Calculated properties

With r2SCAN-D4//ωB97X-D3(BJ), we obtain for gaseous Ta(NtBu)H (name: (tert-butylimido)hydridotantalum) (remark: not checked against measurements; a ground state's spin is unsure; lacks the spin-orbit correction) a first vertical ionization energy of 6.62 eV, an adiabatic ionization energy of 6.53 eV, a vertical electron affinity EA_v of 0.77 eV and an electron affinity E(optimized neutral) − E(optimized anion) of 0.84 eV.

With rev-vdW-DF2, we obtain for SiClOH(a) → OH(a) + SiCl(a) at the Si-terminated Mo5Si3(110) surface (remark: not checked against measurements) a ΔE_rxn (species adsorbed separately) of 0.19 eV.

With HSE06, we obtain for Ru_i diffusion in sinoite (Si2N2O) (path: the lowest for long-range travel along one line, charge +1) (remark: not checked against measurements) a migration energy barrier of 0.59 eV.

With r2SCAN, we obtain for wz-AlN with a cation-site Gd concentration of 16.7% (fully relaxed Al40Gd8N48 supercell, one special quasi-random structure) (remark: the same calculation in r2SCAN+rVV10 missed its lab check) a basal-plane high-frequency permittivity ε_∞,11, 3 ∥ c of 4.83 and an ε_∞ parallel to c of 4.95.

With ωB97M-V//PBE0-D3(BJ), we obtain for the gas-phase reaction W(NtBu)2(NMe2)2 + H2O → W(NtBu)2(NMe2)(OH) + HNMe2 (remark: not checked against measurements) a reaction enthalpy change, ΔH_rxn (298 K) of -16.4 kJ mol⁻¹, a Δ_rG (298 K, 1 bar) of -22 kJ mol⁻¹, a Δ_rG (500 K, 1 bar) of -27 kJ mol⁻¹ and a Δ_rG (700 K, 1 bar) of -33 kJ mol⁻¹.

With r2SCAN, we obtain for cleavage through a sheet of interstitial H in the (111) plane of Ge (space group Fd-3m) (3.58 H per nm² or 1 per 2 primitive cells of the plane, neutral cell, cut between atomic planes 2.46 Å apart) a traction at a rigid opening displacement of 0.25 Å of 8.26 GPa, a traction at a rigid opening displacement of 0.45 Å of 9.28 GPa, a traction at a rigid opening displacement of 0.65 Å of 8.73 GPa, a traction at a rigid opening displacement of 0.9 Å of 7.59 GPa, a traction at a rigid opening displacement of 1.4 Å of 4.46 GPa and a traction at a rigid opening displacement of 2.2 Å of 1.03 GPa.

With r2SCAN, we obtain for the hydrogen interstitial complexed with a missing nitrogen atom (H_i–v_N) in alpha-GaN (charge state 0, Cs symmetry) an average H–Ga bond length over 2 bonds to the defect H of 1.670 Å and a total magnetic moment (spin contribution) of 0 μB.

With r2SCAN, we obtain for wurtzite GaN co-doped with Zn (4.17% of cation sites) and Ti (4.17% of cation sites) (fully relaxed Ga44Zn2Ti2N48 supercell, one special quasi-random structure) (remark: not checked against measurements) a basal-plane static dielectric constant at fixed strain of 10.02 and a static k value along c at fixed strain of 11.26.

With ωB97X-D3(BJ), we obtain for the gas-phase ligand exchange TiCl4 + SiH2I2 → TiCl3I + SiH2ClI an activation entropy at 298 K and 1 bar relative to the separated reactants on the singlet surface of -169.5 J/(mol K) and a ZPE correction to the singlet barrier height measured from the isolated reactants of 2.9 kJ mol⁻¹.

With DD-RSH-CAM, we obtain for a substitutional nickel impurity at the zirconium site (Ni_Zr) in ZrO2 (space group P4_2/nmc) (remark: this method missed its lab check on levels) a luminescence band width at 300 K for capture of an electron by the defect with charge -1 of 0.80 eV.

With PBEsol, we obtain for orthorhombic Pca2₁ HfO2 (-1% biaxially strained (111) film, homogeneous polarization reversal along the T-phase path) (remark: not checked against measurements) a switching barrier E_b of 77.7 meV per formula unit and a P_s = ΔP/2 along the c axis of 56.4 μC/cm2.

With HSE06+D3(BJ), we obtain for an O vacancy with added 2 F near the interface of amorphous HfO2 on monolayer WSe2 (2.0 Å from interface 1 on the amorphous HfO2 side) (remark: one site in one model; the defect moves or rebonds away from this site; includes a wider rearrangement of the stack; a lower structure may be missing; not checked against measurements) a passivation reaction energy (negative if exothermic) exchanging atoms with F2 molecules (Fermi level at mid-gap of monolayer WSe2) of -9.46 eV and a passivation reaction energy (negative if exothermic) from 2 HF, releasing H2 (Fermi level at mid-gap of monolayer WSe2) of -3.65 eV.

With r2SCAN, we obtain for interstitial C in wurtzite AlN (space group P63mc) (net spin 1 μB at charge +1 and 2 μB at charge 0) (remark: the spin is unsure; such values missed their lab check) a luminescence band width at 0 K for capture of an electron by the defect with charge +1 of 0.54 eV and a luminescence band width at 0 K for capture of a hole by the defect with charge 0 of 0.62 eV.

Calculations on solid W(C8H10)(CO)3 (C8H10 has SMILES Cc1cccc(C)c1) (hypothetical P21/m molecular crystal with 2 formula units in the primitive cell, packing taken from the Cr analog) with r2SCAN-D4//rev-vdW-DF2 (remark: the same calculation in rev-vdW-DF2 missed its lab check on differences between like compounds) yield a sublimation energy at 0 K without ZPE of 108.6 kJ mol⁻¹, a sublimation enthalpy ΔH_sub at 298 K of 102.7 kJ mol⁻¹ and a D4 dispersion correction to the static sublimation energy of 53.4 kJ mol⁻¹.

Calculations on antimony-doped Hf0.5Zr0.5O2 in the polar Pca2_1 phase, Sb on 18.8% of cation sites with compensating V_O on 4.69% of O sites (zero stress, single Hf13Zr13Sb6O61 SQS, lowest-energy unconstrained switching path found, 32 f.u. reversed) with PBEsol (remark: not checked against measurements) yield a switching barrier E_b of 70.2 meV per formula unit.

Calculations on vacancy-containing HfO2, antipolar o-phase (Pbca), 3.12% of O lattice sites unoccupied without compensation (epitaxially constrained to the polar phase's 0% biaxially strained (001) plane, in its own most stable orientation, Hf32O62 cell) with r2SCAN+rVV10 yield a mean atomic charge of Hf from Bader analysis of 2.65 e and a mean atomic charge of O from Bader analysis of -1.37 e.

With r2SCAN, we obtain for a Zn atom (bonded to 5 O; to 4 O without the defect; 3.88 Å from the defect) at interstitial H (charge -1; as H on metal; nearest metals Zn at 1.6 Å, Zn at 1.9 Å, Zn at 2.6 Å, Zn at 2.8 Å and Zn at 2.9 Å) in amorphous In-Ga-Zn oxide (In:Ga:Zn = 1:1:4) (remark: such values missed their lab check; a learned potential made the glass; usually not the lowest form at this charge; includes a lasting rearrangement of the glass) a ⁶⁷Zn NMR quadrupolar coupling parameter C_Q of -13.3 MHz and a η_Q of 0.40.

With PBE0-D3(BJ)//ωB97X-D3(BJ), we obtain for the product complex of the gas-phase protolysis Rh(CH2CHCH2)3 + HN(CH3)2 → Rh(CH2CHCH2)2(N(CH3)2) + CH3CHCH2 (spin multiplicity 1) (remark: not checked against measurements) a H_rel (298 K, separated reactants as zero) of 46.5 kJ mol⁻¹.

With rev-vdW-DF2, we obtain for SiH(CH3)2/Mo(110) a Bader net charge Q_ads of -0.35 e, a ΔΦ (after minus before adsorption) at one adsorbate per 1.12 nm² of -0.52 eV and a harmonic ν_max of the adsorbate of 3031 cm^-1.

Calculations on rutile-type TiO2 (epitaxial (001) film, misfit strain +1%, I212121 symmetry, a ≤ b in the ideal rutile setting) with PBEsol on r2SCAN+rVV10 geometries (remark: this method missed its lab check; its symmetry isn't settled) yield an optical dielectric constant along the a axis of 7.17, a clamped-ion permittivity along the b axis of 7.17 and an optical dielectric constant along the c axis of 8.81.

With PBEsol, we obtain for C-doped m-Hf0.5Zr0.5O2 (P21/c), 12.5 cat% C (fully relaxed Hf14Zr14C4O64 supercell, one special quasi-random structure) an ε_r^S (static, mean) of 16.5, a smallest principal static relative permittivity, strain-clamped of 15.4, an intermediate principal clamped static permittivity ε^S of 16.4 and a largest principal static dielectric constant at fixed strain of 17.8.

Calculations on the reaction 1/2 Br2(g) → Br(surface) on initially bare Cu(111), after adsorbing 18.2 Br per nm² (0.66 nm² cell) with RPBE//r2SCAN+rVV10 (remark: r2SCAN+rVV10 missed its lab check; a rebuilt layer, which a real surface needn't reach) yield a cumulative average reaction energy up to this coverage, starting from zero of -0.51 eV and an average reaction energy from 13.7 per nm² to this coverage of 0.39 eV.

With r2SCAN+rVV10, we obtain for the band of the antisymmetric N-H stretch of weakly hydrogen-bonded NH2 bonded to Si (one mode per cell) at the reacting site after the step N-H* + SiMe2(NMe2)2 → N-SiMe(NMe2)2* + CH4 on (0001) face of beta-Si3N4 carrying 6.0 NH2 sites and 6.0 NH sites per nm² (cell covering 1.5 square nanometres) (remark: such values missed their lab check in r2SCAN+rVV10; the product may have lower forms) an ω_harm of 3583 cm^-1 and a harmonic frequency with H replaced by D of 2639 cm^-1.

With scalar-relativistic ωB97M-V, we obtain for a two-atom system of uncharged Kr and Ba in free space (different orbitals for different spins, lowest state found) (remark: unlike r2SCAN's) a difference between the numbers of majority- and minority-spin electrons at 1.3 Å of 2 and a difference between the numbers of majority- and minority-spin electrons at 1.6 Å of 0.00.